Simulation summary

Calculations on ZrO2 with the monoclinic P21/c structure and 6.25% cationic substitution by Si (polar-phase (001) in-plane lattice, ε∥ = +2%, this phase in its lowest-energy epitaxial orientation, single quasirandom Zr30Si2O64 supercell) with r2SCAN+rVV10 yield an effective coordination number of silicon of 4.4, an average bond length lav of Si of 1.719 Å, an effective coordination number of zirconium of 6.4, an average bond length lav of Zr of 2.133 Å, an effective coordination number of oxygen of 3.0 and an average bond length lav of O of 2.084 Å. Calculations on Si-doped monoclinic HfO2 (P21/c) with 6.25% of cation sites doped and uncompensated O vacancies on 3.12% of O sites (zero pressure, one Hf30Si2O62 SQS) with r2SCAN+rVV10 yield an effective coordination number of silicon of 3.6, an average bond length lav of Si of 1.812 Å, an effective coordination number of hafnium of 6.5, an average bond length lav of Hf of 2.116 Å, an effective coordination number of oxygen of 3.3 and an average bond length lav of O of 2.095 Å. Calculations on Hf0.5Zr0.5O2 with the monoclinic P21/c structure and 3.12% cationic substitution by Si (zero pressure, one Zr16Hf15SiO64 SQS) with r2SCAN+rVV10 yield an effective coordination number of silicon of 4.9, an average bond length lav of Si of 1.786 Å, an effective coordination number of hafnium of 6.7, an average bond length lav of Hf of 2.124 Å, an effective coordination number of zirconium of 6.6 and an average bond length lav of Zr of 2.131 Å. Calculations on a superlattice built from repeated rutile TiO2/SiO2 (110) bilayers (1 and 1 cation planes in turn, stress-free, space group Pmm2) with r2SCAN+rVV10 (remark: not checked against measurements) yield a Si effective coordination number of 5.9, a largest deviation of Si from its ideal lattice site of 0.01 Å and a largest deviation of O from its ideal lattice site of 0.11 Å. With r2SCAN+rVV10, we obtain for HfO2 with the monoclinic P21/c structure and 12.5% cationic substitution by Si (zero pressure, one Hf28Si4O64 SQS) (remark: the monoclinic phase is strongly distorted) an effective coordination number of silicon of 4.4, an average bond length lav of Si of 1.704 Å, an effective coordination number of hafnium of 6.3, an average bond length lav of Hf of 2.109 Å, an effective coordination number of oxygen of 2.7 and an average bond length lav of O of 2.011 Å. With r2SCAN+rVV10, we obtain for a superlattice built from repeated rutile TiO2/SiO2 (001) bilayers (P21/c symmetry, alternating blocks of 2 and 1 cation planes, mechanically free) (remark: not checked against measurements) a Si effective coordination number of 6, a largest deviation of Si from its ideal lattice site of 0.00 Å and a largest deviation of O from its ideal lattice site of 0.12 Å. With r2SCAN+rVV10, we obtain for antipolar orthorhombic (Pbca) HfO2 doped with 6.25 cat.% Si (polar-phase (111) in-plane lattice, ε∥ = -3%, this phase in its lowest-energy epitaxial orientation, single quasirandom Hf30Si2O64 supercell) an effective coordination number of silicon of 4.8, an average bond length lav of Si of 1.768 Å, an effective coordination number of hafnium of 6.7, an average bond length lav of Hf of 2.111 Å, an effective coordination number of oxygen of 3.2 and an average bond length lav of O of 2.070 Å. With r2SCAN+rVV10, we obtain for Si-doped monoclinic ZrO2 (P21/c) with 3.12% of cation sites doped and uncompensated O vacancies on 1.56% of O sites (zero pressure, one Zr31SiO63 SQS) an effective coordination number of silicon of 4.8, an average bond length lav of Si of 1.773 Å, an effective coordination number of zirconium of 6.5, an average bond length lav of Zr of 2.135 Å, an effective coordination number of oxygen of 3.3 and an average bond length lav of O of 2.114 Å. With r2SCAN+rVV10, we obtain for polar orthorhombic (Pca2_1) Hf0.5Zr0.5O2, Si on 3.12% of cation sites, uncompensated O vacancies on 1.56% of O sites (zero pressure, one Zr16Hf15SiO63 SQS) an effective coordination number of silicon of 2.9, an average bond length lav of Si of 1.777 Å, an effective coordination number of hafnium of 6.7, an average bond length lav of Hf of 2.127 Å, an effective coordination number of zirconium of 6.7 and an average bond length lav of Zr of 2.144 Å.